Simulation summary

| formula | case | functional | remark | result |
|---|---|---|---|---|
| α-quartz SiO2(0001) with 9.7 geminal silanols per nm² | etch step (*O)2Si(OH)2 + H2O(g) → (*O)Si(OH)3 + *OH (H2O breaking the Si-O back bond, with a neighbouring group of the surface as the proton's relay), 1.44 nm² cell | RPBE//r²SCAN+rVV10 | not checked against measurements | reactant adsorption energy (negative if bound) -0.23 eV; product energy relative to the separated reactants 1.36 eV; relative energy of the product at the best site found (separated reactants as zero) 0.50 eV |
| Si(001)-(2×1) with SB steps having rebonded edges and H passivation away from the reaction site | reaction Si3H8(g) → Si3H7* + H* (dissociative adsorption) at two neighbouring rebonded atoms at a step's foot (bare Si and bare Si), surface supercell of 4.73 nm² | HSE06-D3(BJ)//r²SCAN+rVV10 | not checked against measurements | adsorption energy before reaction (negative if bound) -0.91 eV; reaction energy from separated reactants to product -3.01 eV |